First-principles data

When a film of Ni₃P (110) (I4̄) on FeSi (110) (P2₁3) is calculated with r²SCAN+rVV10 (remark: this method failed a lab check: work of separation), the work of separation W_sep is 2.96 J m⁻². When a film of AuSn (101̄1) (P6₃/mmc) on TbAs (100) (Fm3̄m) is calculated with r²SCAN+rVV10, the work of separation W_sep is 1.22 J m⁻², the shortest interatomic distance across the interface is 2.45 Å and the contact potential difference (CPD) is 0.654 eV. When R3m MoS2(0001) on Fd-3m Si(110), fit 4 is calculated with r²SCAN+rVV10, the work of separation W_sep is 0.291 J m⁻², the shortest interatomic distance across the interface is 2.48 Å and the potential step due to the interface dipole is 0.106 eV. We ran r²SCAN+rVV10 on a film of Al (100) (Fm3̄m) on NiSb (101̄1) (P6₃/mmc) and found that its work of separation W_sep is 2.93 J m⁻², its shortest interatomic distance across the interface is 2.41 Å and its contact potential difference (CPD) is -0.117 eV.